Calculated properties

Compound, Space group, Method, Shear strain γ at the maximum of the stress–strain curve [%], Ideal shear strength on the (001) plane along the a axis [GPa]
Gd5Au2Te, I4/mcm, r2SCAN, 20, 5.05
K6MnTe4, P63mc, r2SCAN, 30, 1.88
Ba2CeTa2N6, I4/mmm, r2SCAN, 15, 5.56
Zr2TiC3, "P-3m1, No. 164", r2SCAN, 22, 30.2